Computed values

According to DFT-PBEsol, a two-dimensional crystal of CdCl2 (under +0.8% of biaxial strain in its plane) has an ionization potential of 7.95 eV.